0.50 ML O/Mo(110) in the (2×1) phase (3-fold hollow sites), reaction Ru(dmbd)(CO)3 → Ru(dmbd)(CO)2* + CO* (Ru(dmbd)(CO)3 = tricarbonyl(2,3-dimethylbutadiene)ruthenium), simulation cell cross-section 1.12 nm² | RPBE//r2SCAN+rVV10 (remark: r2SCAN+rVV10 missed its lab check on barriers) | energy of the transition state with respect to the separated reactants 0.89 eV
the reaction CHCCH* → CHC* + CH* on Si-terminated IrSi(011) (axes b < a < c) | optB88-vdW//rev-vdW-DF2 (remark: not checked against measurements) | reaction energy with each species adsorbed separately 0.94 eV
gas-phase protolysis Pt(CH3)2(cod) + HCOOH → Pt(HCOO)(CH3)(cod) + CH4, cod: 1,5-cyclooctadiene | PW6B95-D3(BJ)//ωB97X-D3(BJ) (remark: the same calculation in ωB97M-V missed its lab check on activation energies) | ΔH‡(298 K) relative to separated reactants on the singlet surface 74.2 kJ/mol
gas-phase reaction Hf(OMe)4 → Hf(OMe)3 + OMe | CCSD(T)//PBE0-D3(BJ) (remark: not checked against measurements) | bond-breaking enthalpy at 298 K 495.5 kJ/mol
diamond (C), As_C–Cᵢ complex, charge -1, atom: C with 3 C at 1.33 to 1.38 Å, part of the defect | HSE06 ΔSCF on r2SCAN geometries (remark: such values missed their lab check) | C 1s core-level shift (CLS) referenced to the ideal bulk crystal -6.58 eV
amorphous oxide of In and Zn in the atomic ratio 2:1, O atom (bonded to 2 In and 2 Zn; 3.80 Å from the defect) at interstitial H (charge -1; as a hydroxyl; nearest metals Zn at 2.5 Å, Zn at 2.6 Å, In at 2.6 Å, In at 2.6 Å and In at 2.8 Å) | LAK on r2SCAN geometries (remark: such values missed their lab check; a learned potential made the glass; it may ionize in a larger cell; metals trap two of the electrons, and in HSE06 such forms are almost never as stable as charge +1; includes a lasting rearrangement of the glass) | NQCC C_Q for ¹⁷O -2.86 MHz
reaction Ir(acac)(CO)2* → Ir(CH3C(O)CC(CH3)O)(CO)2* + H* on Ir(111) precovered with 5.6 CO per nm², 1.61 nm² cell, acac: acetylacetonate | rev-vdW-DF2 | C–H distance in the transition state, breaking bond 1.45 Å | ν‡ (magnitude of the imaginary frequency, fixed slab) 653 1/cm | total net Bader charge of the adsorbed species in the TS geometry -0.11 e | ZPE(TS) − ZPE(reactant state) -0.21 eV
P21/c ZrO₂, fully relaxed cell | DFT (PBEsol) (remark: not checked against measurements) | E − E_Pca2_1 -52.7 meV per formula unit
BaPd₄B (Pnma), DFT-r2SCAN optimised structure, b0 < a0 < c0 | HSE06 hybrid DFT | ρλ along the a axis at constant λ 18.9 ×10⁻¹⁶ Ω m² | (ρ₀λ)_b, constant mean free path 34.1 ×10⁻¹⁶ Ω m² | resistivity–mean free path product for transport along c, constant-λ approximation 62.0 ×10⁻¹⁶ Ω m² | resistivity-mean free path product ρλ in the constant-λ approximation (from the orientationally averaged conductivity) 30.5 ×10⁻¹⁶ Ω m²
W occupying one In site near the interface between (001)-oriented bixbyite In₂O₃ and an amorphous Al₂O₃ overlayer, 6.6 Å from interface 1, on the bixbyite In₂O₃ side | r2SCAN meta-GGA (remark: one site in one model; shallow levels aren't counted) | energetically favored defect charge across the full bandgap of bixbyite In₂O₃ 3 e
hydrogenated amorphous silicon carbon nitride (SiCN:H) with 39 at.% H (model composition Si₃₆N₂₂C₂₈H₅₄), reaction Si-CH3 + NH3 → Si-NH2 + CH4 of one molecule with one Si-CH3 bond, scissile bond of 1.87 Å chosen to give a low-energy transition structure, attacked Si center bearing 2 N and 2 C, departing C bearing 3 H and 1 Si, angled 109°, 110° and 114° from that bond | PBE0-D3(BJ) on r2SCAN+rVV10 geometries (remark: not checked against measurements; the glass is a bond-switching model) | relative energy ΔE of the reactant complex (free gas + empty glass = 0) -0.31 eV
AlN, point defect P_N, neutral defects, 1 × 10²⁰ cm⁻³, directionally averaged | r2SCAN + T-matrix and Boltzmann transport (remark: this method missed its lab check) | reduction in lattice thermal conductivity at 300 K 45 % | defect contribution to the thermal resistivity at 300 K 2.4 m K/kW
bare, unpassivated (110) InP, C atom (in C2H6Ga; bonded to 3 H and Ga; one of 2 alike) of reacted GaMe3 (split into C2H6Ga (on P) and CH3 (on In)), adsorbed at an areal density of 0.68/nm² | HSE06 ΔSCF on r2SCAN+rVV10 geometries (remark: not checked against measurements; other products may be lower) | C 1s BE shift relative to C coordinated to 3 H and one Ga in trimethylgallium (TMG) vapor -0.74 eV
gas-phase reaction CH2CHNCH2 → CH2CH + CH2N | ωB97M-V//PBE0-D3(BJ) (remark: not checked against measurements) | molar enthalpy of reaction at 298 K 366.1 kJ/mol
melt-quenched amorphous InGaZnO₄ (quench rate 270 K/ps), H atom (neighbours Ga at 1.58 Å (which has 3 O); nearest O at 2.78 and 2.79 Å) at an O vacancy holding one H (charge +1; as H on metal; the missing O was bonded to 2 In and 1 Ga; nearest metals Ga at 1.9 Å, In at 2.1 Å, In at 2.5 Å, Ga at 3.5 Å and In at 3.5 Å) | r2SCAN meta-GGA (remark: such values missed their lab check, which had only other elements; a learned potential made the glass) | ²H quadrupolar coupling constant (C_Q) 0.071 MHz | EFG asymmetry parameter η 0.08
OH adsorbate on dimerized Si₀.₅Ge₀.₅(100), 2×1 reconstruction, every dimer atom carrying exactly one H, coverage 0.82 × 10¹⁴ cm⁻², molecular state | ωB97M-V//r2SCAN+rVV10 (remark: not checked against measurements; one random arrangement of the alloy; a bond of the surface opens) | energy of adsorption, negative when adsorption is favorable -2.77 eV